Simulation summary

- RuTi2O6 (#149), biaxial ε∥ = +0.75%, (0001) plane: DFT (r2SCAN) total magnetic moment per atom 0.22 Bohr magnetons per atom
- SiC (#156): DFT (r2SCAN) density of states N(E) averaged over approximately EF ± 0.2 eV 0.161 states/eV per atom